With GGA-PBE, we obtain for Al₄In₂As₅P in Cm a polycrystalline shear modulus in the Voigt-Reuss-Hill approximation of 35.60 GPa, a Young's modulus (Voigt–Reuss–Hill average) of 89.83 GPa, an ω_max(Γ) of the simulation cell of 402.9 1/cm, a ΔE_mix vs. Cm In₆As₅P and Cm Al₆As₅P of 6.483 meV per atom, an isotropic Poisson ratio (VRH) of 0.262 and a Vickers hardness predicted by an empirical model of 5.376 GPa.
Calculations on a (112̄0)-oriented GaAlO₃ surface in R3̄ (7.4-Å-thick slab) with HSE06@PBE yield an electron affinity χ of 4.5 eV.
With GGA-PBE, we obtain for AgInTeSe in Pmm2 a polycrystalline shear modulus in the Voigt-Reuss-Hill approximation of 13.33 GPa, a Young's modulus (Voigt–Reuss–Hill average) of 36.06 GPa, a ΔE_mix vs. P4̄m2 AgInTe₂ and P4̄m2 AgInSe₂ of 10.57 meV per atom, an isotropic Poisson ratio (VRH) of 0.352, a polycrystalline longitudinal sound velocity of 3.251 km s⁻¹ and a transverse acoustic velocity vT in polycrystalline form of 1.552 km s⁻¹.
With GGA-PBE, we obtain for the (0001) surface of D024 TiPd3 in P63/mmc (4.5 Å film) a mean nearest-neighbor separation of 2.539 Å, a height difference between the highest and lowest nuclei in the film of 2.337 Å and a shortest interatomic distance d_min of 2.539 Å.
With PET-OMat-S (machine-learned potential), we obtain for a (112̄0)-oriented MgSnAs₂ surface in R3m (8.6-Å-thick slab) a surface formation energy of 0.5 J m⁻².
Calculations on the (010) surface of TiVSi4 in P21/m (3.6 Å film) with r²SCAN (remark: doubtful: it includes the strain energy of another functional's geometry) yield a surface formation energy of 1.7 J m⁻².
With GGA-PBEsol, we obtain for Ta₂Nb₂C₃ in Cm an average volume per atom of 12 Å³/atom.
With RPBE, we obtain for a (100)-oriented RuSeTe surface in Pmn2₁ (9.9-Å-thick slab) an ionization potential of 4.6 eV.